Q: What does r2SCAN shifted to the HSE06 gap give for Zn2(AsO4)(OH) (space group P-1)?
A: The refractive index n (λ → ∞) is 1.74, the ε∞ is 3.03, the n at 589 nm is 1.76, the long-wavelength birefringence is 0.032, the optical birefringence at 589 nm is 0.032 and the Abbe number is 46.
In experiments on it, the refractive index is 1.771 (paradamite, at 589 nm). In experiments on Zn2(AsO4)(OH) (adamite, Pnnm), the size of the birefringence is 0.049 (at 589 nm).

Task: estimate the r²SCAN result for CaCrCoP2 (space group I-4m2).
Answer: 11 component of the elastic stiffness tensor in Voigt notation 182 GPa, 12 component of the elastic stiffness tensor in Voigt notation 24.7 GPa, 13 component of the elastic stiffness tensor in Voigt notation 46.9 GPa, 33 component of the elastic stiffness tensor in Voigt notation 59.7 GPa, 44 component of the elastic stiffness tensor in Voigt notation 45.3 GPa and 66 component of the elastic stiffness tensor in Voigt notation 79.7 GPa

Task: estimate the r2SCAN+rVV10 result for C18H10F2N2O4 (space group P21/c).
Answer: formation energy relative to the convex hull 324 meV/atom, cohesive energy 5.40 eV atom⁻¹ and ρ 1.71 g/cm^3

Q: What does r2SCAN+rVV10 give for RbCu2ICl2 (space group P21/m)?
A: The per-atom electron population of the occupied Cl(3p) states is 5.7 and the normalized first moment of the occupied Cl 3p projected density of states about the VBM is -3.43 eV.

Q: What does r2SCAN+U give for CaCr2(P2O7)2 (space group P1)?
A: The magnetic moment is 0.0 Bohr magnetons per atom.

Task: estimate the r²SCAN result for ErCoIn5 (space group P4/mmm).
Answer: 11 component of the elastic stiffness tensor in Voigt notation 138 GPa, 12 component of the elastic stiffness tensor in Voigt notation 45.2 GPa, 13 component of the elastic stiffness tensor in Voigt notation 51.1 GPa, 33 component of the elastic stiffness tensor in Voigt notation 136 GPa, 44 component of the elastic stiffness tensor in Voigt notation 35.0 GPa and 66 component of the elastic stiffness tensor in Voigt notation 43.3 GPa

Q: What does r²SCAN give for ZrPd14In intermetallic (space group P4/mmm)?
A: The average Bader volume per Zr atom is 12.1 Å3, the average Bader volume per Pd atom is 15.8 Å3 and the average Bader volume per In atom is 14.1 Å3.

Q: What does r2SCAN+rVV10 give for TaNb2Se2S4 (space group P3m1)?
A: The average Bader volume per Ta atom is 13.6 Å3, the average Bader volume per Nb atom is 12.8 Å3, the average Bader volume per Se atom is 26.8 Å3 and the average Bader volume per S atom is 24.5 Å3.

Task: estimate the r²SCAN result for HfTi2Ru3 intermetallic (space group P4/mmm).
Answer: product of resistivity and electron mean free path along the least favourable axis 19.3 ×10⁻¹⁶ Ω m²

Q: What does r2SCAN+rVV10 give for ZnSnSbAs (space group I212121)?
A: The formation enthalpy is -0.1 eV atom⁻¹.

Task: estimate the GW (G0W0 from HSE06) result for the copper indium gallium selenide Cu2InGaSe4 (space group I-42m).
Answer: VBM quasiparticle weight Z 0.74 and quasiparticle renormalization factor Z at the CBM 0.79

Task: estimate the r2SCAN+SOC result for InIrSe3 (space group C2/m).
Answer: valence-band spin splitting 0.00 meV, valence-band spin-splitting coefficient α 0.00 eV Å, spin splitting ΔCB 0.00 meV and spin-splitting coefficient α for conduction electrons 0.00 eV Å